{"compound": "ZrO2", "system": "(100) film, around 10 angstroms thick, outermost oxygen swapped out for sulfur", "method": "PBE", "ionization potential [eV]": 6.58}